H interstitial near the interfaces of ZrO2 on SiO2 on Si(001), d = 1.0 Å on the amorphous ZrO2 side of interface 3 (second SiO2/ZrO2 interface), 1-fold O-bonded in the +1 state, 2-fold Zr-bonded in the -1 state / HISS (remark: one site in one model; one charge is only metastable; the H stays a proton, with its electrons on the stack's own atoms; not converged with the cell's size; its depth differs with its charge; the same calculation in HSE06 missed its lab check) / 0/-1 CTL with respect to the VBM of Si: -0.69 eV
Pd2Si [P-62m], Ge migration by the vacancy mechanism, on Pd's site, paired with a vacancy of Pd / PBEsol on r2SCAN geometries (remark: the same calculation in r2SCAN missed its lab check) / diffusion activation energy at constant vacancy concentration: 0.89 eV
Zn(C2H5)2 adsorbed on Mo(110) precovered with 3.6 C2H5 per nm², 1.12 nm² cell / rev-vdW-DF2 (remark: the layer rearranges into a higher form than its reference, and a lower one may exist; an adsorbed state may be short-lived) / adsorption-induced work function change: 0.36 eV
gallium(III) phosphide, P-site Cl, charge 0, atom: Cl with 4 Ga at 2.37 to 2.90 Å, part of the defect / DFT (r2SCAN) / ground-state partial charge on chlorine from Bader analysis: -0.65 e
amorphous In-Ga-Zn-O (In:Ga:Zn = 1:4:1), Ga atom (with a share of the trapped electrons; neighbours O at 1.93, 1.93 and 1.94 Å; nearest metal Zn at 2.47 Å; 1.46 Å from the defect) at an O vacancy (charge 0; the missing O was bonded to 2 Ga and 1 Zn; nearest metals Zn at 1.3 Å, Ga at 1.5 Å, Ga at 2.9 Å, Ga at 3.2 Å and Ga at 3.3 Å) / LAK ΔSCF on r2SCAN geometries (remark: not checked against measurements; a learned potential made the glass) / XPS chemical shift ΔE_b of the Ga 2p level relative to its mean in the defect-free film: -0.15 eV
aluminium nitride, Al-site Zr complexed with Al-site Sc, charge -1, spin 1, about Cs symmetry, nucleus: Zr with 5 N at 2.09 to 2.71 Å, part of the defect and with the most spin / hybrid DFT (HSE06) (remark: hardly checked against measurements for such a metal; much of the isotropic part may be the PAW potential's error; the isotropic part is numerically unsure by about 3 MHz; the orbital term is left out, and may be large; the isotropic part lacks core polarization) / isotropic hyperfine parameter a for zirconium-91: 20.3 MHz
reaction Ni(EtCp)2* → Ni(EtCp)* + (EtCp)* on Al/Ni-terminated NiAl(110) precovered with 7.3 CH3 per nm², surface cell area 1.64 nm² / optB88-vdW//rev-vdW-DF2 (remark: the same calculation in rev-vdW-DF2 missed its lab check on clean surfaces' barriers; the barrier may be too high, as the path starts above the reactants' lowest state; a lower path, on which other bonds change too, may exist; the clean surface's value is doubtful) / TS energy shift, covered minus clean surface, gas-referenced: 2.01 eV
carbon [Fd-3m, #227], substitutional Si atom complexed with a substitutional B atom, charge 0, spin 1/2, about C3v symmetry, nucleus: C with 4 C at 1.53 to 1.55 Å, 4.2 Å from the atom with the most spin, mean of 3 alike / DD-PBE0 on HSE06 geometries / isotropic ¹³C hyperfine coupling constant: 5.09 MHz / ¹³C anisotropic hyperfine parameter b (A∥ = a + 2b): 2.29 MHz / net spin within the atom's Voronoi cell: 0.015 electrons
monoclinic zirconium oxide [P2_1/c, #14], Zr-site Pd, +2 charge state, S = 1, near-C1 symmetry / DD-PBE0 on HSE06 geometries (remark: a lower, rearranged state exists) / integrated spin density summed over all O sites: 1.98 electrons / integrated spin density summed over all Pd sites: 0.07 electrons / integrated spin density summed over all Zr sites: -0.06 electrons
BH3 on Ir(211) in the presence of preadsorbed acac (1.6 ligands/nm²), 1.82 nm² cell, acac: acetylacetonate / r2SCAN+rVV10//rev-vdW-DF2 (remark: the same calculation in rev-vdW-DF2 missed its lab check on clean surfaces; a bond is so stretched that an adsorbate may be little more than its pieces; an adsorbed state may be short-lived; the layer has a lower arrangement that the search missed; the search may have missed a lower arrangement of the layer) / adsorption energy ΔE_ads (exothermic negative): -2.20 eV
BiSbTe3 [P2/m, #10], Sb-site In, ordered structure, atoms exchanged with the bulk elements / hybrid DFT (HSE06) (remark: an unsure finite-size correction; not checked against measurements) / midgap formation energy: -0.49 eV / lowest-formation-energy charge state at midgap: 0.00 e / E_f(q = 0, E_F = E_VBM): -0.49 eV
Y adatom defect on a suspended 1T-PtSe2 monolayer / r2SCAN+rVV10 (remark: the same atoms are lower as another defect; such values missed their lab check) / charge-state transition level (0/+1) referenced to the VBM: 0.41 eV / charge-state transition level (0/+1) under the CBM: 1.16 eV / vacuum-referenced (+1/0) charge transition level: -5.54 eV / charge-state transition level (-1/0) referenced to the VBM: 1.06 eV / charge-state transition level (-1/0) under the CBM: 0.51 eV / vacuum-referenced (0/-1) charge transition level: -4.89 eV
bare TiN (100) substrate, surface Ti atom (bonded to 5 N, and to N of the adsorbate; level with the adsorbate-free surface's top heavy atom; one of 4 alike) beside the adsorbed product of the step Sn(NMe2)4 → Sn(NMe2)3* + NMe2*, coverage = 0.86/nm2 / r2SCAN ΔSCF on r2SCAN+rVV10 geometries (remark: its lab check passed, but had no case like this; its calibration, in a metal, may not carry over; the product may have lower forms) / Ti 2p3/2 binding energy (referenced to the Fermi level, calibrated to one measured line): 455.05 eV
V_O + N near the interface of amorphous Al2O3 on beta-Ga2O3(-201), 0.7 Å deep in a-Al2O3, measured from interface 2 / TASK (remark: one site in one model; shallow levels aren't counted; includes a wider rearrangement of the stack; a more oxidized form may be more stable) / thermodynamically stable charge state with Fermi level at the valence band edge of β-Ga2O3: 5 e / most stable charge state q with Fermi level at the conduction-band minimum of β-Ga2O3: -1 e
reaction chd* → cyclo[CH2CHCHCHCHCH]* + H* on Ru(0001) precovered with 2.5 acac per nm², 1.59 nm² cell, acac: acetylacetonate, chd: 1,3-cyclohexadiene / rev-vdW-DF2 (remark: this method missed its lab check on clean surfaces' barriers; any barrier to entering the layer is left out) / transition-state energy relative to the gas-phase reactant: -1.36 eV
2H-tungsten(IV) selenide [P6_3/mmc, #194], interstitial H complexed with Se-site O, 2H polytype, at the measured lattice, charge +1, C3v symmetry, atom: the defect's O, with 1 H and 3 W as neighbours / DFT (r2SCAN) / highest single-atom vibrational wavenumber with all other atoms frozen: 992 cm-1 / single-atom vibrational frequency along the axis of intermediate stiffness with all other atoms frozen: 459 cm-1 / Einstein-oscillator wavenumber ν̃_E for one atom vibrating along its axis of smallest force constant in an otherwise rigid lattice: 456 cm-1
N(CH3)2–MoSi2(110) adsorption system (tetragonal substrate, molybdenum/silicon surface termination) / rev-vdW-DF2 (remark: this method missed its lab check) / E_f [CH4(g)/NH3(g)/H2(g) reference]: 1.07 eV
a-In-Zn-O (cation ratio In:Zn = 1:2), In atom (bonded to 5 O and 1 H; to 6 O without the defect; 1.95 Å from the defect) at interstitial H (charge -1; as H on metal; nearest metals Zn at 1.7 Å, In at 2.0 Å, Zn at 2.7 Å, In at 2.8 Å and Zn at 2.9 Å) / DFT (r2SCAN) (remark: such values missed their lab check, which had only other elements; a learned potential made the glass; usually not the lowest form at this charge; includes a lasting rearrangement of the glass) / ¹¹⁵In C_Q: 106 MHz / EFG asymmetry parameter η: 0.43
borosilicate glass (Si30B8O72 model, Si:B = 15:4), one N2 molecule / r2SCAN+rVV10 (remark: not checked against measurements; the glass is a bond-switching model) / median E_a for permeation (highest transition state on the easiest route through the glass vs. the free gas, n = 5 cells): 0.70 eV / gas permeation activation barrier with zero-point vibrational energy (free gas to the highest point on the easiest path through the amorphous matrix, median for 5 cells): 0.74 eV / median of E_TS − E_min for diffusion over 5 cells (TS: highest point of the easiest path through the glass, min: lowest-energy site): 1.00 eV / ZPE-corrected diffusion barrier (highest point on the lowest-barrier path through the glass, relative to the most stable site, median of 5 cells): 1.02 eV
gas-phase oxidative addition NbHCp2 + H2 → NbH3Cp2 / PBE0-D3(BJ) on a saddle from the learned potential OrbMol-v2 (remark: not checked against measurements; DFT didn't confirm this saddle) / transition-state electronic energy relative to the separated reactants, triplet path: 247.3 kJ mol⁻¹
the gas-phase ligand exchange TiHI3 + SiH4 → TiH2I2 + SiH3I / ωB97X-D3(BJ) / Δ‡S at 298 K and 1 bar (singlet PES, referenced to separated reactants): -156.2 J/(mol K) / zero-point energy correction to the activation enthalpy from separated reactants (singlet pathway): 11.0 kJ mol⁻¹
gaseous As(iPr)3, name: triisopropylarsine / ωB97X-D3(BJ) / net Hirshfeld charge on the As atom: 0.15 e / Hirshfeld charge on each isopropyl ligand: -0.05 e
SiH3(NMe2) adsorbed on Cu(100), with half a layer of Cl in fourfold hollows (c(2×2)), coverage 0.99 per nm², intact / vdW-DF2 (remark: not checked against measurements; may include a relaxation of the slab itself) / adsorbate binding energy E_b (more negative = stronger binding): -0.43 eV
ZnO(10-10) (wurtzite, P6_3mc, bare surface), ligand transfer O* + BF3 → O-BF2* + F*, which hands F to a top Zn atom (originally bonded to 3 O), 1.34 nm² surface cell / ωB97M-V//r2SCAN+rVV10 (remark: not checked against measurements; a higher saddle may lie on the way) / E_a from the adsorbed state: 0.50 eV